compound, space group, method, result
MnPuO4(OH)2, Cm, DFT (r2SCAN), electron effective mass m* along a direction tilted 5° from the reciprocal axis a* 0.56 m_0; effective mass of electrons along the crystallographic b axis 5.0 m_0; electron m* at 5° relative to the c axis 9.2 m_0
Tl2AgCuCl4, I-42m, r²SCAN+rVV10, ΔE_f -0.9 eV/atom
Ba3Sr6Zn, P-3m1, DFT (r2SCAN), volume scaling exponent of the magnetic moment 0.16; bulk modulus −V(∂P/∂V) 11.2 GPa
NiInSn3, C2/m, DFT (r2SCAN), DOS at E_F with SOC 0.31 per eV per atom